First-principles data

Q: What does DFT-PBEsol give for a single Al atom adsorbed on Mo(100)?
A: The shortest distance to an Mo atom at the most stable adsorption site is 2.65 Å, the Δz from the clean surface's topmost atom, at the most stable binding site is 1.37 Å, the Bader charge in the most favourable adsorption site is 0.49 e and the unsigned Hirshfeld spin moment of the adatom in its ground-state adsorption site is 0.00 μ_B.

Q: What does rev-vdW-DF2 give for N/β-Mo<sub>2</sub>N(001) (single adatom, clean surface)?
A: The shortest distance to an Mo atom at the most stable adsorption site is 2.11 Å, the Δz from the clean surface's topmost atom, at the most stable binding site is 0.55 Å, the Bader charge in the most favourable adsorption site is -1.25 e and the unsigned Hirshfeld spin moment of the adatom in its ground-state adsorption site is 0.00 μ_B.